DFT results

Crystal, Symmetry, System, Theory, Result, experimental value
Ba2Ti3Nb4O18, No. 14, -, DFT-r2SCAN, shear modulus G 58 GPa; Young's modulus E 148 GPa, -
Sr8Ta15AsO48, P1, (11-1) surface, DFT-r2SCAN, surface energy σ 1.09 J/m2, -
Ag2CdSnSe2S2, No. 5, -, r²SCAN+rVV10, V/N 25.8 Å³/atom, -
CaCO3, P-1, -, DFT-r2SCAN, electronic dielectric permittivity ε_el (r2SCAN meta-GGA) 2.68, "CaCO3 (calcite, R-3c): electronic permittivity 2.182 (along c, extrapolated from visible refractive index, refractive index dispersion)"
Pb3CdNb2O9, No. 8, -, DFT-r2SCAN, ΔH_f -2.08 eV/atom, -
AuZn15Sn16Sb32, No. 81, -, DFT-PBEsol, crystallographic density D_x 5.83 g/cm3; formation energy with respect to competing phases 16 meV atom⁻¹; electronic density of states at the Fermi level N(E_F) 0.13 per eV per atom, -
SrMg2As2, No. 164, -, DFT-r2SCAN, crystallographic density D_x 3.81 g/cm3; formation energy with respect to competing phases -126 meV atom⁻¹; cohesive energy 3.35 eV/atom, -
Ta3Se4, No. 176, (21-30)-oriented surface, r²SCAN+rVV10, surface energy σ 0.99 J/m2, -
ScHf6N, C2/c, -, DFT-PBEsol, crystallographic density D_x 12.01 g/cm3; formation energy with respect to competing phases 24 meV atom⁻¹; electronic density of states at the Fermi level N(E_F) 0.82 per eV per atom, -
MnGaSn, No. 139, -, DFT-r2SCAN, bulk modulus B 66 GPa, -
W23Rh48P, No. 6, NM calculation, DFT-r2SCAN, ΔH_f -0.26 eV/atom, -
CaCu3Ga2Sb2O12, No. 201, -, DFT-r2SCAN, V/N 10.4 Å³/atom, -
HfZn8Si7Sb16, I-4, -, HSEsol, ΔH_f -0.01 eV/atom, -
Y5Si6, No. 65, -, DFT-r2SCAN, ΔH_f -0.83 eV/atom, -
HP3-SiS2, -, -, DFT-HSE06, calculated bandgap 4.03 eV, -
ordered Sn0.25Ge0.75O2, No. 71, -, DFT-r2SCAN, crystallographic density D_x 6.42 g/cm3; formation energy with respect to competing phases 42 meV atom⁻¹; cohesive energy 4.92 eV/atom, -